Crystal; Space group; Method; Result
Y₂MnO₂Se₂; #115; r2SCAN; "electron density of states mass 3.0 m_e; effective density of conduction states at 300 K 1.3e+20 per cm³; distance to the next conduction band of its spin 0.13 eV; hole mass 1.3 m_e; hole density of states mass 2.6 m_e; effective density of valence states at 300 K 1.1e+20 per cm³"
MnAlTeO6; C2/c; r²SCAN+U; "electron density of states mass 1.7 m_e; effective density of conduction states at 300 K 5.5e+19 per cm³; distance to the next conduction band of its spin 0.47 eV; distance to the conduction bottom of the other spin 1.97 eV; hole mass 2.3 m_e; hole density of states mass 1.9 m_e"
NaCuGaF6; P-31c; r2SCAN; "electron density of states mass 15 m_e; effective density of conduction states at 300 K 1.5e+21 per cm³; distance to the next conduction band of its spin 0.00 eV; distance to the conduction bottom of the other spin 2.90 eV; hole mass 38 m_e; hole density of states mass 19 m_e"
ScIn2NpO8; Cmmm; r2SCAN; "electron density of states mass 27 m_e; effective density of conduction states at 300 K 3.6e+21 per cm³; distance to the next conduction band 0.46 eV; hole mass 1.1 m_e; hole density of states mass 4.2 m_e; effective density of valence states at 300 K 2.2e+20 per cm³"
BaRh₂Ge₄S₆; #61; r2SCAN; "electron density of states mass 1.7 m_e; effective density of conduction states at 300 K 5.5e+19 per cm³; distance to the next conduction band 0.00 eV; hole mass 0.68 m_e; hole density of states mass 2.8 m_e; effective density of valence states at 300 K 1.2e+20 per cm³"
BaLaCrTiO6; Pmma; r²SCAN+U; "electron density of states mass 3.8 m_e; effective density of conduction states at 300 K 1.8e+20 per cm³; distance to the next conduction band of its spin 0.00 eV; hole mass 6.0 m_e; hole density of states mass 13 m_e; effective density of valence states at 300 K 1.2e+21 per cm³"
C₁₆H₁₂BrNO₃; #2; r²SCAN+rVV10; "electron density of states mass 9.4 m_e; effective density of conduction states at 300 K 7.3e+20 per cm³; distance to the next conduction band 0.04 eV; hole mass 24 m_e; hole density of states mass 11 m_e; effective density of valence states at 300 K 9.1e+20 per cm³"
C₈H₁₂N₂O₄S₂Zn; #4; r²SCAN+rVV10; "electron density of states mass 9.1 m_e; effective density of conduction states at 300 K 6.8e+20 per cm³; distance to the next conduction band 0.00 eV; hole mass 5.3 m_e; hole density of states mass 12 m_e; effective density of valence states at 300 K 1e+21 per cm³"